DFT results

compound & space group & system & method & result \\
\hline
Sb₅Te₄ & C2/m & - & r²SCAN & ΔH_f -0.06 eV atom⁻¹ \\
HfNi4P2 & P42/mnm & - & GGA-PBEsol & ΔH_f -0.86 eV atom⁻¹ \\
TbScNi2 & Fm-3m & - & a learned potential, quasi-harmonic to first order, on a structure that the potential relaxed and DFT didn't & average linear thermal expansion coefficient at room temperature (machine-learning potential) 13.2 ppm/K; MLIP-predicted mean CLTE, 300 K to 1000 K 13.5 ppm/K; MLIP-predicted mode-averaged Gruneisen parameter at room temperature 1.66; thermal pressure coefficient at room temperature from a machine-learning potential 3.80 MPa/K; a-axis CTE at room temperature (MLIP) 13.2 ppm/K; α_b (300 K, MLIP) 13.2 ppm/K \\
Tl₅Te₂I & I4/mcm & - & r2SCAN+rVV10 & calculated E_g (direct) 0.65 eV \\
La₃GeI₅ & P2₁/m & - & a calculation of effective masses (r2SCAN on HSE06+D3's structure, without spin-orbit coupling) & average hole effective mass 0.55 m0; electron density-of-states effective mass 0.93 m0; electron effective mass in the lightest direction 0.16 m0; heaviest principal electron mass 20.01 m0; CB to CB+1 separation ΔE at the CBM k-point 0.45 eV; DOS effective mass m_d* for holes 2.31 m0 \\
GdOsH₈ & I4mm & element: H & PET-OMat, harmonic, on a structure that the potential relaxed and DFT didn't & frequency of the softest zone-centre optic mode with a machine-learning interatomic potential (negative when imaginary) 65 cm^-1; ω_max(Γ) (MLIP, no LO-TO splitting) 2061 cm^-1; minimum phonon frequency over cell-doubling q-points with a machine-learned interatomic potential (negative values denote imaginary frequencies) -188 cm^-1; phonon ω_max (MLIP) 2061 cm^-1 \\
Li₃Pd₂Pt & P-3m1 & - & r²SCAN & D_calc 9.26 g/cm3; decomposition energy (negative if stable) 62 meV per atom; cohesive energy 3.53 eV atom⁻¹; electronic density of states at the Fermi level N(E_F) 0.39 per eV per atom \\
Li11Cd7Sn2As8 & P-4m2 & - & r2SCAN+rVV10 & ΔH_f -0.53 eV atom⁻¹ \\
Ag₃AuI₄ & P-42m & - & HSE & calculated electronic band gap 1.95 eV \\
InGeP & Imm2 & - & r²SCAN & D_calc 4.84 g/cm3; cohesive energy 3.35 eV atom⁻¹; electronic density of states at the Fermi level N(E_F) 0.156 per eV per atom \\
InHf₂SbTe₂ & P-4m2 & - & r2SCAN+rVV10 & ΔH_f -0.65 eV atom⁻¹ \\
Ba₃Mg₂Au₂Te₂ & R-3m & - & r2SCAN+rVV10, from the optical spectrum & Drude plasma frequency 2.29 eV \\